- Lu3Ni6Al2 (Im-3m), pair: Al Ni: PET-OMATPES, in a cluster expansion on structures that the potential relaxed and DFT didn't (remark: or higher) onset temperature of the fully disordered phase (ML-potential cluster expansion) 4000 K